Within r2SCAN with independent particles and HSE06's gap, at 589 nm, gadolinium scandate (GdScO3) in Pnma, #62 is found to have a birefringence at 589 nm, if that lies below the direct gap of 0.049 and a refractive index at 589 nm, if that lies below the direct gap of 2.05.
Within r2SCAN with independent particles and HSE06's gap, at 589 nm, indium(III) oxide (In2O3) in Pbcn, #60 is found to have a birefringence at 589 nm, if that lies below the direct gap of 0.014 and a refractive index at 589 nm, if that lies below the direct gap of 2.13.
Within r2SCAN with independent particles and HSE06's gap, at 589 nm, ordered Na0.75Li0.25GaSi2O6 in P2, #3 is found to have a birefringence at 589 nm, if that lies below the direct gap of 0.009 and a refractive index at 589 nm, if that lies below the direct gap of 1.67.
Li2BeSiS4 in Pc, #7 was studied in r2SCAN+rVV10 with independent particles and HSE06's gap, at 589 nm, where its birefringence at 589 nm, if that lies below the direct gap equals 0.016 and its refractive index at 589 nm, if that lies below the direct gap equals 2.17.
Tl2Cu3(SeO3)6 in P-1, #2 was studied in r2SCAN+U with independent particles and r2SCAN+U's gap, at 589 nm, where its birefringence at 589 nm, if that lies below the direct gap equals 0.407 and its refractive index at 589 nm, if that lies below the direct gap equals 2.36.
Within r2SCAN+rVV10 with independent particles and G0W0's gap, at 589 nm, ordered Mg0.2Zn0.8Te in P3m1, #156 is found to have a birefringence at 589 nm, if that lies below the direct gap of 0.004 and a refractive index at 589 nm, if that lies below the direct gap of 2.74.
Within r2SCAN with independent particles and G0W0's gap, at 589 nm, Cd4BeTe5 in I-4, #82 is found to have a birefringence at 589 nm, if that lies below the direct gap of 0.012 and a refractive index at 589 nm, if that lies below the direct gap of 2.91.
Within r2SCAN with independent particles and HSE06's gap, at 589 nm, ScAl3N4 in Amm2 is found to have a birefringence at 589 nm, if that lies below the direct gap of 0.024 and a refractive index at 589 nm, if that lies below the direct gap of 2.22.